Calculated properties

When the reaction NH3* → NH2* + H* on Ru(0001) precovered with 2.0 tmm per nm² (1.02 nm² cell, tmm: trimethylenemethane) is calculated with optB88-vdW//rev-vdW-DF2 (remark: the same calculation in rev-vdW-DF2 missed its lab check on clean surfaces' barriers; any barrier to entering the layer is left out), the TS energy vs. gas-phase reactant is 0.27 eV.

We ran r2SCAN+rVV10//rev-vdW-DF2 on the reaction O2* → 2 O* on Ir(111) precovered with 1.9 (MeCp) per nm² (1.61 nm² cell) (remark: the same calculation in rev-vdW-DF2 missed its lab check on clean surfaces' barriers; any barrier to entering the layer is left out) and found that its TS energy vs. gas-phase reactant is -1.54 eV.

When *BH3 → *BH2 + *H on Rh(111) predosed with chlorine to 7.0 atoms nm⁻² (supercell area of 1.01 nm²) is calculated with rev-vdW-DF2 (remark: this method missed its lab check on clean surfaces' barriers; any barrier to entering the layer is left out), the TS energy vs. gas-phase reactant is -1.43 eV.

We ran rev-vdW-DF2 on the dissociation of adsorbed CO into C and O adatoms on Mo(110) at an initial O coverage of 10.7 nm⁻² (supercell area of 1.12 nm²) (remark: this method missed its lab check on clean surfaces' barriers; the layer has a lower arrangement that the search missed; the layer rearranges into a higher form than its reference, and a lower one may exist; any barrier to entering the layer is left out) and found that its TS energy vs. gas-phase reactant is -0.59 eV.

We ran optB88-vdW//rev-vdW-DF2 on MoO2I2(ads) → MoO2I(ads) + I(ads) on Si-terminated tetragonal MoSi2(112) (remark: the same calculation in rev-vdW-DF2 missed its lab check; the barrier may be too low, as DFT didn't follow the whole path) and found that its TS energy vs. gas-phase reactant is -3.19 eV.

When Si2H6* dissociation to SiH3SiH2* + H* over Br-precovered (8.8 nm⁻²), Si-terminated C54-TiSi2(111) (supercell area of 1.36 nm²) is calculated with RPBE//rev-vdW-DF2 (remark: the layer has a lower arrangement that the search missed; the surface itself rearranges; the search may have missed a lower arrangement of the layer; may include a further rebuilding of the surface; the layer is metastable), the TS energy vs. gas-phase reactant is 2.30 eV.

We ran RPBE//rev-vdW-DF2 on loss of one I atom from adsorbed SiHI3 to the surface, forming SiHI2* and I*, on Si-terminated CoSi2(111) and found that its TS energy vs. gas-phase reactant is 0.91 eV.